r2SCAN meta-GGA predicts that an O atom (bonded to 1 In and 2 Zn; to 1 In and 3 Zn without the defect; 3.81 Å from the defect) at interstitial H (charge -1; as H on metal; nearest metals In at 1.9 Å, In at 2.1 Å, Ga at 3.1 Å, Zn at 3.3 Å and Zn at 3.5 Å) in amorphous InGaZnO4 of low density (5.24 g/cm³) (remark: such values missed their lab check; a learned potential made the glass; usually not the lowest form at this charge) has a ¹⁷O C_Q of 2.55 MHz and an asymmetry parameter of the nuclear quadrupole interaction of 0.44.